Calculated properties

| Compound | Symmetry | System | Theory | Density of states within about 0.4 eV of the Fermi energy [states/eV per atom] |
|---|---|---|---|---|
| Al7AgCa2 | P-4m2, no. 115 | Cd replacing Ag (CdAg), 1 out of 4 | DFT-PBEsol | 0.258 |